DFT results

tetragonal Zn4CdSSe4 (100) in No. 119, 8.0 Å slab by LDA -> conduction band minimum below the vacuum level 4.14 eV
HfIn2O5, (001)-oriented film, ~11 Å thick, indexed on the ordered crystal's axes by HSE -> conduction band minimum below the vacuum level 3.48 eV
monoclinic Al3InAs3Sb (010) in No. 8, 6.3 Å slab by r²SCAN -> conduction band minimum below the vacuum level 4.80 eV
monoclinic HfCu2Tl2Se4 (010) in No. 12, 5.8 Å slab by HSE -> conduction band minimum below the vacuum level 3.25 eV
MgF2, (110)-oriented film, ≈10 Å thick, F → H substitution at the outermost F sites by HISS -> conduction band minimum below the vacuum level 1.57 eV
orthorhombic GeSb2Te4 in No. 55, freestanding sheet, 2-layer slab by r²SCAN -> conduction band minimum below the vacuum level 3.92 eV
Hg2InSe in C2/m, (110) surface, 7.8 Å film by PBEsol+D3(BJ) -> conduction band minimum below the vacuum level 4.07 eV
orthorhombic ZnMgTe2 (010) in No. 33, 13.3 Å slab by HISS -> conduction band minimum below the vacuum level 2.92 eV
monoclinic V2BaO6 (010) in No. 12, 3.7 Å slab by r²SCAN -> conduction band minimum below the vacuum level 4.11 eV
NaYTl2Cl6 in R-3, (11-20) surface, 11.3 Å film by r²SCAN -> conduction band minimum below the vacuum level 3.01 eV
CaMg2S3 in P-3m1, (10-10) surface, 9.8 Å film by N12 -> conduction band minimum below the vacuum level 3.05 eV
monoclinic Pb2SeTe (110) in No. 10, 7.7 Å slab by HSE12 -> conduction band minimum below the vacuum level 3.82 eV